* Cd4SSeTe2 in R-3m, at 1.5 GPa: r2SCAN theoretical band gap 0.0 eV
* BaSrSbF in P4/nmm, on the lattice of BaSrBiF: EV93 theoretical direct gap E_g,dir 1.207 eV
* Al₃CuNbTi in R3m: PET-OMat-S (machine-learned potential) ω_max(Γ) of the simulation cell 518.1 1/cm, ΔH_mix relative to Nb₂CuAl₃ (R3̄m) and Ti₂CuAl₃ (R3̄m) -10.59 meV per atom
* AlN₂Ti₄Zn in P6̄m2: r2SCAN+D3(BJ)-ATM+SOC atomic volume 13 Å3/atom
* AlAsCdSe in R3m, -2% biaxial strain in the (0001) plane: SCAN atomic volume 25 Å3/atom
* BiGa₃InP₃ in R3m: PET-OMAD-S (machine-learned potential) (remark: without LO-TO splitting) maximum zone-center phonon frequency (no LO-TO splitting) 351 1/cm
* Zn2Ge2P2SbAs in P1, +1.6% biaxial strain in the (001) plane: PBEsol theoretical band gap 0.3 eV
* AgCl₆Cs₂Sb double perovskite in Fm3̄m: PBEsol lowest optical phonon frequency at Γ (imaginary shown as negative) 19.05 1/cm, mean clamped-ion dielectric constant 4.856, polarization-averaged long-wavelength refractive index 2.204, Δn (n_e − n_o) 0.000
* Cd₆SSe₇Zn₂ in P3m1, +4.5% biaxial strain in the (0001) plane, other dimensions held: Stillinger-Weber (force field) total energy per atom referenced to zero strain 44.63 meV per atom, mean biaxial stress (tension positive) 5.648 GPa
* MoS₂Se₄Sn₂ in P3̄m1: r2SCAN DOS near E_F (about ±0.2 eV) 0.223 states/eV per atom, spin polarization around the Fermi energy 87.41 %, maximum local spin moment 1.966 μB
* SrY₃Zn₂ in P4/mmm, on the lattice of SrCa3Zn2: PBEsol ab-plane electron-phonon resistivity at 300 K 96.97 micro-ohm cm, 300 K lattice-scattering resistivity along c 337.2 micro-ohm cm, electron-phonon coupling constant λ 0.773, electronic MFP λ_e (T = 300 K) 1.562 nm
* AgF₆GaSn in P3, -3% biaxial strain in the (0001) plane: RS-DDH theoretical band gap 6.3 eV
* AgCl₆Cs₂Ir in P3̄m1: evGW0@r2SCAN theoretical direct gap E_g,dir 4.953 eV
* Cd₂HgSe₂Te in Cm: HSE03 atomic volume 31 Å3/atom
* Ba2CoGa in R3m, -0.5% uniaxial strain along [11-20]: r2SCAN DOS near E_F (about ±0.2 eV) 1.192 states/eV per atom, total energy per atom referenced to zero strain 0.024 meV per atom, uniaxial stress (tension positive) -0.059 GPa
* CdS in P3₁21: PET-MAD-S 1.6 (machine-learned potential) lowest optical phonon frequency at Γ (imaginary shown as negative) 23.87 1/cm